When the reaction Cu(hfac)(cod)* → Cu(cyclo[CCH2CH2CHCHCH2CH2CH])(hfac)* + H* on Al-terminated θ-CuAl2(001) precovered with 13.7 H per nm² (1.83 nm² cell, cod: 1,5-cyclooctadiene, hfac: hexafluoroacetylacetonate) is calculated with optB88-vdW//rev-vdW-DF2 (remark: the same calculation in rev-vdW-DF2 missed its lab check on clean surfaces' barriers; the barrier may be too high, as the path starts above the reactants' lowest state; the surface itself rearranges; the layer rearranges into a higher form than its reference, and a lower one may exist; may include a further rebuilding of the surface; a lower path, on which other bonds change too, may exist; it binds differently on the clean surface), the energy of the transition state less that on the clean surface, both relative to the gas is 1.20 eV.
We ran RPBE//rev-vdW-DF2 on SiHCl₃(ad) → SiHCl₂(ad) + Cl(ad) on Ni/Si-terminated NiSi(111) precovered with 7.8 × 10¹⁴ Ni atoms/cm² (lateral cell area: 1.16 nm²) (remark: the clean surface was searched harder than the layer; only an estimate, as no saddle converged; it binds differently on the clean surface) and found that its energy of the transition state less that on the clean surface, both relative to the gas is -1.48 eV.
When Si₂H₆* → 2 SiH₃* over Si-terminated Mo₃Si(110) bearing 3.7 N(CH₃)₂ per nm² (lateral cell area: 1.35 nm²) is calculated with r2SCAN+rVV10//rev-vdW-DF2 (remark: the same calculation in rev-vdW-DF2 missed its lab check on clean surfaces' barriers; the layer rearranges into a higher form than its reference, and a lower one may exist; the search may have missed a lower arrangement of the layer; the clean surface's value is doubtful), the energy of the transition state less that on the clean surface, both relative to the gas is 0.31 eV.
When the reaction Al(C2H5)3* → Al(C2H5)2* + C2H5* on Al-terminated RuAl(100) precovered with 2.5 acac per nm² (1.61 nm² cell, acac: acetylacetonate) is calculated with RPBE//rev-vdW-DF2 (remark: the clean surface's cell may differ in width), the energy of the transition state less that on the clean surface, both relative to the gas is 2.27 eV.
We ran r2SCAN+rVV10//rev-vdW-DF2 on H₂O₂* → 2 OH* on Cp-precovered Rh(111) (1.9 Cp/nm²) (lateral cell area: 1.57 nm²) (remark: the same calculation in rev-vdW-DF2 missed its lab check on clean surfaces' barriers; the slab's lower magnetic state isn't used; the clean surface's value is doubtful; the clean surface's cell may differ in width) and found that its energy of the transition state less that on the clean surface, both relative to the gas is -0.03 eV.
We ran RPBE//rev-vdW-DF2 on HCOOH(ad) → COOH(ad) + H(ad) on Cp/Ru(0001) (Cp precoverage 1.3 × 10¹⁴ cm⁻²) (lateral cell area: 1.59 nm²) (remark: the clean surface's cell may differ in width) and found that its energy of the transition state less that on the clean surface, both relative to the gas is 0.13 eV.
When the reaction Pt(CH3)3(Cp)* → Pt(CH3)3* + (Cp)* on Si-terminated PtSi(011) (axes b < a < c) precovered with 17.7 Pt per nm² (lateral cell area: 1.58 nm²) is calculated with rev-vdW-DF2 (remark: this method missed its lab check on clean surfaces' barriers; the barrier may be far too high, as the path may not begin at the reactant's lowest pose; the surface itself rearranges; the clean surface's value is doubtful; it binds differently on the clean surface), the energy of the transition state less that on the clean surface, both relative to the gas is -1.40 eV.
We ran r2SCAN+rVV10//rev-vdW-DF2 on the reaction Ir(EtCp)(chd)* → Ir(cyclo[C(CHCH3)CHCHCHCH])(chd)* + H* on Ir(211) precovered with 5.5 H per nm² (1.82 nm² cell, chd: 1,3-cyclohexadiene) (remark: the same calculation in rev-vdW-DF2 missed its lab check on clean surfaces' barriers; the clean surface's value is doubtful) and found that its energy of the transition state less that on the clean surface, both relative to the gas is 1.84 eV.
We ran rev-vdW-DF2 on the reaction Mo(acac)3* + O* → Mo(CH3C(O)CC(CH3)O)(acac)2* + OH* on Mo(110) precovered with 6.8 O per nm² (1.75 nm² cell, acac: acetylacetonate) (remark: this method missed its lab check on clean surfaces' barriers; close to its periodic image, so may depend on the cell's size; the clean surface's cell may differ in width) and found that its energy of the transition state less that on the clean surface, both relative to the gas is 2.53 eV.
When Al(CH₃)₂Cl* dissociation into Al(CH₃)₂* and Cl* on Al-terminated Al₃Ta(110) with 7.2 preadsorbed Br atoms per nm² (lateral cell area: 1.4 nm²) is calculated with rev-vdW-DF2 (remark: this method missed its lab check on clean surfaces' barriers; the layer has a lower arrangement that the search missed; the surface itself rearranges; counts from the reactant's rearranged layer; may include a further rebuilding of the surface; the clean surface was searched harder than the layer; it binds differently on the clean surface; the clean surface's value is doubtful), the energy of the transition state less that on the clean surface, both relative to the gas is 0.99 eV.
When the SiH₂I₂* → SiH₂I* + I* elementary reaction on Si-terminated IrSi ((011) facet, axes b < a < c) with an F precoverage of 5.1 per nm² (lateral cell area: 1.57 nm²) is calculated with r2SCAN+rVV10//rev-vdW-DF2 (remark: the same calculation in rev-vdW-DF2 missed its lab check on clean surfaces' barriers; the clean surface's value is doubtful), the energy of the transition state less that on the clean surface, both relative to the gas is 0.14 eV.
When the reaction Ti(C6H6)2* → Ti(cyclo[CCHCHCHCHCH])(C6H6)* + H* on Si-terminated C54-TiSi2(111) precovered with 8.8 Cl per nm² (1.82 nm² cell) is calculated with optB88-vdW//rev-vdW-DF2 (remark: the same calculation in rev-vdW-DF2 missed its lab check on clean surfaces' barriers; the layer has a lower arrangement that the search missed; the barrier may be far too high, as the path may not begin at the reactant's lowest pose; the surface itself rearranges; the layer rearranges into a higher form than its reference, and a lower one may exist; may include a further rebuilding of the surface; only an estimate, as no saddle converged; it binds differently on the clean surface), the energy of the transition state less that on the clean surface, both relative to the gas is -0.12 eV.
We ran rev-vdW-DF2 on the reaction Ni(cyclo[C(CHCH3)CHCHCHCH])* → Ni* + cyclo[C(CHCH3)CHCHCHCH]* on Ni-terminated δ-Ni2Si(100) (axes b < a < c) precovered with 15.3 Si per nm² (1.05 nm² cell) (remark: this method missed its lab check on clean surfaces' barriers; the saddle has no imaginary mode on a rigid slab; DFT didn't follow the whole path; the saddle is mainly another motion than the bond's breaking; it binds differently on the clean surface) and found that its energy of the transition state less that on the clean surface, both relative to the gas is 0.54 eV.
When Ni(CH₂CHCH)* → Ni* + CH₂CHCH* (NiAl(110), Al/Ni-terminated, precovered with 6.4 Al(CH₃) nm⁻²) (lateral cell area: 0.94 nm²) is calculated with RPBE//rev-vdW-DF2 (remark: the layer rearranges into a higher form than its reference, and a lower one may exist; it binds differently on the clean surface), the energy of the transition state less that on the clean surface, both relative to the gas is 0.67 eV.
When SiCl₄* dissociation to SiCl₃* + Cl* on the Ru/Si termination of CsCl-type RuSi(110), Cl-precovered at 6.2 nm⁻² (lateral cell area: 0.97 nm²) is calculated with rev-vdW-DF2 (remark: this method missed its lab check on clean surfaces' barriers; the search may have missed a lower arrangement of the layer; DFT didn't follow the whole path; the clean surface's value is doubtful), the energy of the transition state less that on the clean surface, both relative to the gas is 1.05 eV.
We ran r2SCAN+rVV10//rev-vdW-DF2 on CoH(PF₃)₄* → CoH(PF₃)₃* + PF₃* on N(CH₃)₂-precovered (2.6 nm⁻²) Co/Si-terminated CoSi(100) (lateral cell area: 1.56 nm²) (remark: the same calculation in rev-vdW-DF2 missed its lab check on clean surfaces' barriers; the energy of spin polarization is rev-vdW-DF2's; only an estimate, as no saddle converged; the slab's lower magnetic state isn't used; the clean surface's value is doubtful) and found that its energy of the transition state less that on the clean surface, both relative to the gas is 0.71 eV.
When SiHCl₃* → SiHCl₂* + Cl* on tetragonal MoSi₂(112), Si-terminated, 4.0 PF₃ nm⁻² precoverage (lateral cell area: 1.24 nm²) is calculated with RPBE//rev-vdW-DF2 (remark: the layer has a lower arrangement that the search missed; the search may have missed a lower arrangement of the layer; only an estimate, as no saddle converged; it binds differently on the clean surface), the energy of the transition state less that on the clean surface, both relative to the gas is 0.72 eV.
When Si₃H₈* → SiH₃SiH₂* + SiH₃* on Si-terminated NbSi₂(101̄2) with 7.8 CH₃ nm⁻² preadsorbed (lateral cell area: 1.53 nm²) is calculated with RPBE//rev-vdW-DF2 (remark: the saddle has no imaginary mode on a rigid slab; the surface itself rearranges; the layer rearranges into a higher form than its reference, and a lower one may exist; may include a further rebuilding of the surface; it binds differently on the clean surface; the clean surface's value is doubtful; further bonds break past the saddle), the energy of the transition state less that on the clean surface, both relative to the gas is 2.39 eV.
When the reaction Co(iPr-amd)2* → Co(CH3CH(CH3)NC(CH2)NCH(CH3)CH3)(iPr-amd)* + H* on Si-terminated CoSi2(111) precovered with 4.0 CH3 per nm² (1.49 nm² cell, iPr-amd: N,N'-diisopropylacetamidinate) is calculated with rev-vdW-DF2 (remark: this method missed its lab check on clean surfaces' barriers; the clean surface was searched harder than the layer; it binds differently on the clean surface), the energy of the transition state less that on the clean surface, both relative to the gas is 1.89 eV.
We ran r2SCAN+rVV10//rev-vdW-DF2 on Ta(CH₃)₃Cl₂* scission to Ta(CH₂)(CH₃)₂Cl₂* + H* on Si-terminated TaSi₂ (101̄2) precovered by 13.8 H nm⁻² (lateral cell area: 1.53 nm²) (remark: the same calculation in rev-vdW-DF2 missed its lab check on clean surfaces' barriers; the surface itself rearranges; it binds differently on the clean surface) and found that its energy of the transition state less that on the clean surface, both relative to the gas is 1.96 eV.
When the Langmuir–Hinshelwood step H₂* + Cl* → HCl* + H* on Cl-precovered (8.6 Cl per nm²) Al/Sc-terminated Al₃Sc(111) (lateral cell area: 1.16 nm²) is calculated with rev-vdW-DF2 (remark: this method missed its lab check on clean surfaces' barriers; it binds differently on the clean surface), the energy of the transition state less that on the clean surface, both relative to the gas is 0.69 eV.
We ran RPBE//rev-vdW-DF2 on the reaction SiH3CH3* → SiH2CH3* + H* on Si-terminated MnP-type RhSi(011) (axes b < a < c) precovered with 4.4 PF3 per nm² (1.58 nm² cell) (remark: it binds differently on the clean surface) and found that its energy of the transition state less that on the clean surface, both relative to the gas is 0.72 eV.